Calculated properties

Compound	Space group	Case	Method	Remark	Result
reaction Al(CH3)2Cl* → Al(CH3)Cl* + CH3* on Al-terminated γ-TiAl(110) precovered with 8.8 CH3 per nm²	-	1.37 nm² cell	rev-vdW-DF2	this method missed its lab check on clean surfaces' barriers; the surface itself rearranges; the layer rearranges into a lower form than its reference; an adsorbed state may be short-lived; the layer has a lower arrangement that the search missed; the barrier may be too high, as the path starts above the reactants' lowest state; the saddle has no imaginary mode on a rigid slab; counts from the reactant's rearranged layer; the top may be too high, as its layer is in a higher form than the reactant's; the search may have missed a lower arrangement of the layer; may include a further rebuilding of the surface; the layer is metastable; DFT didn't follow the whole path	forward activation barrier from the adsorbed reactant 0.48 eV
V_N–F complex near the SiO2/GaN(1-100) interface	-	0.5 Å into the GaN from interface 1	hybrid DFT (HSE06)	one site in one model; includes a wider rearrangement of the stack; the carrier is trapped on other atoms nearby; not checked against measurements	energy gain on capture of a free F atom (positive if bound) without change of the charge state 0 5.20 eV
HCOOH* → CHOH* + O* on Rh(211) precovered with 5.6 Cl/nm²	-	1.07 nm² cell	optB88-vdW//rev-vdW-DF2	not checked against measurements	reaction energy with each species adsorbed separately 0.88 eV
intermetallic ScAl	Pm-3m	vacancy-mediated migration of Y, starting from Y on Al's site and a vacancy of Al, whose lowest pair has Y moved to Sc's site	DFT (r2SCAN)	not checked against measurements; the host rearranges differently round the pair and the lone vacancy	solute–vacancy binding energy (positive = attractive) 0.65 eV
clean Cu(110)	-	ordered monolayer of the amine C18H39N (R-NH2 → RNH2*, R = octadecyl), 5.58 molecules per nm², 1 per cell	rev-vdW-DF2	-	total number of gauche linkages in the tails 0 per cell; average number of bonds formed with the substrate 1 per molecule; molecule–substrate bond length d(N–Cu) 2.11 Å
the reaction Ru(acac)3* → Ru(acac)2* + acac* on Ru(10-15) precovered with 10.6 B per nm²	-	1.69 nm² cell, acac: acetylacetonate	optB88-vdW//rev-vdW-DF2	the same calculation in rev-vdW-DF2 missed its lab check on clean surfaces' barriers; the surface itself rearranges; the search may have missed a lower arrangement of the layer; DFT didn't follow the whole path	apparent activation barrier, referenced to the gas-phase reactant -2.46 eV
CdF2(111)	-	reaction CdCl2* → Cd vacancy + CdCl2(g) at a top Cd atom (originally bonded to 7 F), 1.50 nm² cell	HSE06-D3(BJ)//r2SCAN+rVV10	not checked against measurements	desorption energy (E_des) of the etch product 4.15 eV
HfZrO4	Pc	Sb on Hf's site, net spin 1 μB at charge -2 and 0 μB at charge -3, in a metastable form at charge -2	HISS	one charge is never the lowest (negative U); the same atoms are lower as another defect; such values missed their lab check	vertical optical transition energy for electron ionization at q = -3 2.43 eV
(111) facet of MgO, hydroxylated to 13.1 bridging OH per nm²	-	O atom (in C5H5MgO3; bonded to 2 O) of the adsorbed product of the step O-Mg(C5H5)* + O3 → O-Mg(C5H5O3)* (earlier: MgCp2 binds at O-H and loses Cp as CpH), coverage 1.09 per nm²	r2SCAN ΔSCF on r2SCAN+rVV10 geometries	not checked against measurements; the product may have lower forms; less sure, as electrons probably drifted into a level that the hole pulls down	O 1s core-level shift relative to O bonded to 2 O in gas-phase O3 -10.33 eV; screening (final-state) part of the O 1s binding-energy shift vs. O bonded to 2 O in O3(g) -2.73 eV
gaseous CoOCl2	-	-	PW6B95-D3(BJ)//ωB97X-D3(BJ)	-	energy of the sextet relative to the quartet 23.9 kJ/mol
Al at the Σ9 (114)[1-10] symmetric tilt boundary in face-centred cubic Ir	-	substituting for Ir, 3.19 solute atoms per nm²	PBEsol + spin-orbit coupling + Landauer transport	the same calculation in r2SCAN missed its lab check on pure metals' clean boundaries; a lower structure may exist; may not be converged	RA_doped − RA_clean 0.105 fΩ m²; specific resistance 0.689 fΩ m²; mean electron reflectance 57.3 %; Landauer conductance per unit cross-sectional area 0.8319 ×10¹⁵ S/m²
clean amorphous InGaZnO4 surface	-	one impact of a neutral 25 eV H atom, incident along the normal, aimed at a point 0.1 Å from the highest In atom, on a line that passes 1.69 Å from O at the top and 0.10 Å from In 1.2 Å below the top, slab at 0 K, depths below the host's highest atom, negative above it	r2SCAN molecular dynamics	the pseudopotentials make the closest collision's repulsion too high; one trajectory, not a mean; a learned potential made the glass	PE gain (t = 5.4 fs) 3.57 eV; PE gain (t = 6.4 fs) 0.03 eV; PE gain (t = 7.3 fs) -0.09 eV; PE gain (t = 8.2 fs) -0.03 eV; PE gain (t = 49.1 fs) 0.44 eV
wurtzite GaN	P63mc	Cd on Ga's site next to Fe on Ga's site, charge 0, spin 2, about C1 symmetry, nucleus: Ga with 4 N at 1.93 to 1.96 Å, 3.23 Å from the atom with the most spin	PBEsol on HSE06 geometries	-	⁶⁹Ga nuclear quadrupole coupling eQV_zz/h 13.9 MHz; spin-up minus spin-down electron count in the atom's Voronoi cell 0.019 electrons
diffusion of the O vacancy along the (-101) twin boundary in monoclinic HfO2	-	charge 0	DFT (r2SCAN)	this method missed its lab check	migration barrier along [-10-1] 1.80 eV
α-quartz SiO2(10-10) with 7.6 vicinal silanols per 100 Å²	-	etch step (*O)3Si(OH) + H2O(g) → (*O)2Si(OH)2 + *OH (H2O breaking the Si-O back bond, with a neighbouring group of the surface as the proton's relay), 1.31 nm² cell	r2SCAN+rVV10	-	vacuum-referenced highest occupied eigenvalue of the slab prior to the step -8.50 eV; LUMO level of the slab before the etch step (E_vac = 0) -2.06 eV; outward dipole moment of the cell with the products adsorbed, relative to the unreacted surface 0.37 e Å
gaseous Mo(NtBu)2F2	-	name: bis(tert-butylimido)difluoromolybdenum	G0W0@ωB97X-D3(BJ)//ωB97X-D3(BJ)	not checked against measurements	electron binding energy of occupied level 13, numbered downward from the highest with degenerate levels taken together 14.6 eV; electron binding energy of occupied level 14, numbered downward from the highest with degenerate levels taken together 15.1 eV; electron binding energy of occupied level 15, numbered downward from the highest with degenerate levels taken together 15.2 eV; electron binding energy of occupied level 16, numbered downward from the highest with degenerate levels taken together 15.4 eV; electron binding energy of occupied level 17, numbered downward from the highest with degenerate levels taken together 15.6 eV; electron binding energy of occupied level 18, numbered downward from the highest with degenerate levels taken together 15.6 eV